Computed values

CZTSe [I-42m], Sb incorporated on the Se sublattice, 1 in every 16 substituted; mBEEF; calculated gap between filled and empty levels 0.000 eV
Sb2Se2Te [R-3m], Pd incorporated on the Sb sublattice, 1 in every 14 substituted; rVV10; calculated gap between filled and empty levels 0.000 eV
Ca2Cl2NiO10Te4 [P-1], neutral vacant Te site (3-fold site), 38 atoms/cell; M08-HX; calculated gap between filled and empty levels 4.383 eV; net spin moment of the cell 4 μB; largest spin moment on one atom 0.839 μB
Cd2S3Se3Zn4 [P3m1], neutral Zn-on-Se antisite defect (site 1 of 3), 48 atoms/cell; r2SCAN+D4; calculated gap between filled and empty levels 0.143 eV
InAsS [P21/m], Si substituting for In, 1 in 8; DFT-HSE06; calculated gap between filled and empty levels 0.000 eV
AsGa6N2P3 [P3m1], Si incorporated on the As sublattice, 1 in every 4 substituted; BEEF-vdW (remark: doubtful: the moment doesn't fit the electron count, so bands are partly filled on this k-mesh); calculated gap between filled and empty levels 0.000 eV
In4AlP2Sb3 [P1], neutral H interstitial, 30-atom cell; DFT-PBEsol; calculated gap between filled and empty levels 0.000 eV
AsCuGa2S2 [I-4m2]; LDA (VWN); calculated gap between filled and empty levels 0.000 eV
BaReF6 [R-3m], Mn substituting for Re, 1 in 8; DD-r2SCANH; calculated gap between filled and empty levels 4.623 eV; net spin moment of the cell 24 μB; largest spin moment on one atom 2.760 μB
CaMo6Te6 [P-6]; HSE12s; calculated gap between filled and empty levels 0.020 eV
CsH4MnO2F4 [C2/c]; DFT-HSE06; calculated gap between filled and empty levels 3.844 eV; largest spin moment on one atom 3.760 μB
Al2In4N5P [P3m1], O incorporated on the N sublattice (site 5 of 5), 1 in every 15 substituted; PBEsol+D3(BJ); calculated gap between filled and empty levels 0.000 eV
As2CuIn3Te2 [P-4m2], Hg incorporated on the Cu sublattice, 1 in every 4 substituted; MS-B86bl; calculated gap between filled and empty levels 0.000 eV
Mg3S2Se [Immm], P incorporated on the S sublattice, 1 in every 18 substituted; DFT-PBEsol; calculated gap between filled and empty levels 0.000 eV
O5Sr3Ti [I4/mcm], Rb incorporated on the Sr sublattice (10-fold site), 1 in every 12 substituted; BEEF-vdW; calculated gap between filled and empty levels 0.000 eV
Hf3ZrO8 [Pm], N substituting for O (site 2 of 8), 1 in 16; GW (G0W0@r2SCAN); calculated gap between filled and empty levels 2.118 eV